| compound | space group | case | method | remark | result |
|---|---|---|---|---|---|
| WSe₂ | P-6m2 | biaxial ε∥ = -3%, (0001) plane | TM | - | mean electron mass 0.42 electron masses |
| TiMo2TaSi4 | Pmm2 | -1.2% biaxial strain in the (100) plane | AM05 | doubtful | density of states within about 0.2 eV of the Fermi level 0.434 states/eV per atom |
| BaMg₂Cu₃ | P4/mmm | - | AM05 | - | calculated band gap 0.00 eV |
| YIr2GeP | I4mm | - | OFR2 | - | density of states within about 0.2 eV of the Fermi level 0.361 states/eV per atom |
| CrIr₃Ru₂ | Amm2 | uniaxial [010] strain of -1% | r²SCAN | - | longest distance from Ru to its first shell of neighbours 2.738 Å; mean transverse strain 0.230 % |
| HfTiNi₂Cu₂In₂ | P-4m2 | P-4m2 ordered phase, 33% dissimilar pairs | MACE-MPA-0 (machine-learned potential) | - | energy relative to the P-4m2 order with 100% unlike pairs 79.96 meV/atom |
| ZnCd5S2Te4 | P3m1 | - | PET-OMat-S (machine-learned potential) | - | bulk modulus 40 GPa |
| VFeCoAg | Pmmm | - | GGA-PBEsol | doubtful | net moment 0.23 μB per atom |
| Sn₄PbCdSe₆ | C2/m | - | MACE-MPA-0 (machine-learned potential) | - | bulk modulus 45 GPa |
| Sc₂HfPd | P4/mmm | - | DFT-LDA | - | energy of formation -0.43 eV per atom |
| WS2 | P-6m2 | at 3 GPa | LDA+SOC | - | mean electron mass 0.49 electron masses |
| LiFeHfZrO6 | R3 | - | HSE | - | density 6.226 g/cm³; mean distance to the nearest neighbour 2.020 Å; lattice constant a 5.325 Å; lattice constant c 13.96 Å; mean distance from the Zr site to its 3 nearest neighbours 2.015 Å |
| GaB₂NSb₂ | P3m1 | - | r²SCAN | - | density of states within about 0.2 eV of the Fermi level 0.073 states/eV per atom; shear modulus (Hill average) 73.48 GPa; Young's modulus (Hill average) 178.4 GPa; elastic constant C11 212.1 GPa; elastic constant C12 58.34 GPa; elastic constant C13 35.30 GPa |
| Ta₆TiV₃Ag₂ | I4mm | constrained to the Zr₆TiV₃Ag₂ lattice | r²SCAN | doubtful | density of states within about 0.4 eV of the Fermi level 1.232 states/eV per atom |
| Gd3AsO7 | C2221 | - | MACE-MPA-0 (machine-learned potential) | - | energy of formation -2.99 eV per atom |
| Pb₂AlBiO₆ | I4/m | - | HSE | - | calculated smallest direct gap 2.244 eV |
| Ta₂VPd₁₂ | I4/m | - | GGA-PBEsol | - | energy of formation -0.35 eV per atom |
| ZrSn2S6 | P-31c | - | DFT-LDA | doubtful: it includes the strain energy of another functional's geometry | energy relative to the P-31m order with 67% unlike pairs -1.048 meV/atom |
| 4Hc-TaSe₂ | P6₃mc | biaxial ε∥ = -0.5%, (0001) plane | HSE06+D3(BJ) | - | density of states within about 0.4 eV of the Fermi level 0.504 states/eV per atom |
| Co₂Ag₂Cu₃ | R3m | under 9 GPa | r²SCAN | - | calculated band gap 0.00 eV |
| Sc₄Ag₂CuAl | R-3m | - | optB86b-vdW | - | density of states within about 0.2 eV of the Fermi level 0.896 states/eV per atom |
| CoPtNi2Si5 | Imm2 | - | r²SCAN | - | longest distance from Pt to its first shell of neighbours 2.803 Å |
| Mg2Sc6O | Fm-3m | -1.2% biaxial strain in the (001) plane | AM05 | - | calculated band gap 0.00 eV |
| Pt₁₆BiSb | C2/m | - | GGA-PBEsol | - | density of states within about 0.4 eV of the Fermi level 0.993 states/eV per atom; shear modulus (Hill average) 51.52 GPa; Young's modulus (Hill average) 144.4 GPa; Poisson's ratio (Hill average) 0.402; longitudinal speed of sound in a polycrystal 3.940 km/s; transverse speed of sound in a polycrystal 1.597 km/s |